First-principles data

| Formula | Symmetry | Functional | Electron effective mass for density of states calculations [mₑ] | Hole DOS mass [mₑ] |
|---|---|---|---|---|
| As2BaGaLiO5Sc2Sr2 | I-4m2 | r²SCAN, without spin-orbit coupling, at 300 K | 0.70 | 3.93 |